Computed values

trigonal ordered Ga0.75Al0.25N (space group #156), under biaxial strain of +3% in the (0001) plane, other dimensions fixed by GFN1-xTB (tight binding) (remark: without LO-TO splitting) => highest optical phonon frequency at Γ 494 cm-1
zinc-blende GaAs (space group F-43m), -4.5% uniaxial strain along [111] by MS2 => lowest q = 0 optical phonon frequency ν_opt (minus sign if imaginary) 277.5 cm-1
Cu6STeCl2 (space group C2) by PET-OMat-S (machine-learned potential) => bulk modulus 63 GPa
tetragonal ordered SrZr0.5Ti0.5O3 (space group #99), under 4 GPa pressure by rigid-ion Morse (force field) (remark: doubtful) => V/N 12.9 Å³ per atom